Simulation summary

crystal  symmetry  case  theory  remark  result
KMg4SbBi2  No. 123  +2.4% strain applied along the [001] axis  r2SCAN  -  lowest optical phonon at the zone centre (negative if imaginary) 41.97 cm⁻¹
scheelite SrWO4  I41/a  -  DD-PBE0  -  calculated band gap 7.29 eV
NbCo4Ga  F-43m  -  PBEsol  -  lowest optical phonon at the zone centre (negative if imaginary) -59.13 cm⁻¹
PdZr2Si2  No. 71  -  r2SCAN+SOC  -  formation energy -0.98 eV/atom
GeSiO4  No. 65  under an applied pressure of 3 GPa  HSE06  -  calculated band gap 5.42 eV
GaAlNa2S4  No. 82  -  r2SCAN  -  static dielectric constant 7.6
FeLiCl4  No. 65  -  PBEsol  doubtful: it relaxed to a cell whose proportions differ from the given one's by over 8%  formation energy -1.10 eV/atom
Ru2RhTa  No. 119  -  LDA  -  density of states within about 0.2 eV of the Fermi level 0.887 states/eV per atom; mean Fermi velocity 4.193 10⁵ m/s
Nb3W  Pm-3n  -  HSE12  -  density of states within about 0.4 eV of the Fermi level 0.868 states/eV per atom
YHfB4  No. 47  -  HSE06  -  volume 10.9 Å³/atom
Sn2Si3Ge3  No. 8  -  HSE06  -  calculated band gap 0.69 eV
Sn3SeTe2  No. 71  -  PBEsol  -  volume 29.4 Å³/atom